{"compound": "Hf3Zr", "space_group": "Cmmm", "method": "BLYP", "V/N [Å^3/atom]": 23}
{"compound": "Mg2Li2AsP", "space_group": "No. 115", "system": "superlattice with 2/2 periodicity", "method": "DFT (r2SCAN)", "V/N [Å^3/atom]": 19}
{"compound": "NdCsS2", "space_group": "No. 194", "method": "CHGNet 0.3.0 (machine-learned potential)", "V/N [Å^3/atom]": 32}
{"compound": "HfK2I6", "space_group": "No. 148", "method": "vdW-DF", "V/N [Å^3/atom]": 45}
{"compound": "AlInCdTe4", "space_group": "No. 82", "method": "PET-MAD-S 1.6 (machine-learned potential)", "V/N [Å^3/atom]": 35}
{"compound": "AlIn3P2As2", "space_group": "No. 160", "method": "DFT (r2SCAN)", "V/N [Å^3/atom]": 26}
{"compound": "NiMnSi4", "space_group": "No. 123", "method": "MACE-MPA-0 (machine-learned potential)", "V/N [Å^3/atom]": 13}
{"compound": "HgZn2BeTe4", "space_group": "No. 111", "method": "DFT (r2SCAN)", "V/N [Å^3/atom]": 29}
{"compound": "Mn2AlSi", "space_group": "I4mm", "method": "DFT (r2SCAN)", "V/N [Å^3/atom]": 13}
{"compound": "RhRbSe2", "space_group": "No. 160", "method": "vdW-DF2", "V/N [Å^3/atom]": 27}
{"compound": "AlY", "space_group": "No. 63", "method": "DFT (LDA)", "V/N [Å^3/atom]": 23}
{"compound": "Ba3HfZrTiO9", "space_group": "P3m1", "method": "optB88-vdW", "V/N [Å^3/atom]": 14}
{"compound": "RhFe2V", "space_group": "No. 139", "method": "DFT-PBEsol", "remark": "doubtful", "V/N [Å^3/atom]": 12}
{"compound": "ZnRh2Ba2", "space_group": "No. 166", "method": "DFT-PBEsol", "remark": "doubtful: the cell's symmetry or starting geometry may have kept it from a lower structure", "V/N [Å^3/atom]": 32}
{"compound": "ZrS3", "space_group": "P21/m", "system": "-1.2% biaxial strain in the (001) plane", "method": "PET-OMat-S+D3(BJ) (machine-learned potential)", "V/N [Å^3/atom]": 20}
{"compound": "Ga2CuAg", "space_group": "No. 25", "method": "r²SCAN+rVV10", "V/N [Å^3/atom]": 15}